{"compound": "Ni2Y2O7", "space_group": "Fd-3m, cubic", "method": "r2SCAN+U", "mean on site force constant (Y) [N/m]": 248, "mean on site force constant (Ni) [N/m]": 452, "mean on site force constant (O) [N/m]": 221}